{"compound": "reaction in water of the HF₂⁻ anion with the silicon nitride model compound Si(NH₂)(OH)₂-NHSiH₃ to break the Si–N bond", "system": "1 M etchant, 3 more waters treated explicitly, associative channel", "method": "ωB97M-V/SMD//B3LYP-D4", "remark": "this method missed its lab check", "electronic energy of the pre-reaction complex with respect to the separated reactants [kJ/mol]": -65.8, "electronic energy of TS1 (Si–F bond formation) relative to the isolated reactants [kJ/mol]": -52.3, "relative electronic energy of the first intermediate (adduct, separated reactants = 0) [kJ/mol]": -111.5, "electronic energy of the second saddle point (H transfer) relative to the separated-reactant asymptote [kJ/mol]": -47.2, "ΔE_el(separated reactants → adduct IM2) [kJ/mol]": -50.3, "relative electronic energy of TS3 (H transfer, separated reactants set to zero) [kJ/mol]": -46.7}